According to a dielectric-dependent hybrid+SOC, Sr0.5Pb0.5SnO3/SrSnO3 on Sr0.5Pb0.5SnO3(001) (remark: this method failed a lab check: barrier for electrons) has a conduction band offset of SrSnO3 with respect to Sr0.5Pb0.5SnO3 of -0.128 eV.
At the HSE06+SOC level, the Ge/Si0.0625Ge0.9375 interface, coherently strained to (001)-oriented Si0.3125Ge0.6875 shows a conduction band offset of Si0.0625Ge0.9375 with respect to Ge of 0.00859 eV, a valence band offset of Ge with respect to Si0.0625Ge0.9375 of 0.0650 eV, a theoretical band gap Eg of Ge of 0.699 eV and a theoretical band gap Eg of Si0.0625Ge0.9375 of 0.773 eV.
At the HSE06+SOC level, InP/CdS0.375Se0.625 on InP(110) (remark: this method failed a lab check: barrier for electrons) shows a conduction band offset of CdS0.375Se0.625 with respect to InP of -0.261 eV.
According to HSE06+SOC, In0.3125Ga0.6875As0.75Sb0.25/InAs on GaSb(001) has a conduction band offset of InAs with respect to In0.3125Ga0.6875As0.75Sb0.25 of -0.172 eV, a valence band offset of In0.3125Ga0.6875As0.75Sb0.25 with respect to InAs of 0.352 eV, a theoretical band gap Eg of In0.3125Ga0.6875As0.75Sb0.25 of 0.0826 eV and a theoretical band gap Eg of InAs of 0.263 eV.